Simulation summary

With HSE06 hybrid DFT, we obtain for AgAu2CuGe8P8 in P2 (remark: doubtful: it includes the strain energy of another functional's geometry) a mixing energy relative to AuAgGe4P4 and AuCuGe4P4 in the P2/c structure of 0.061 meV per atom.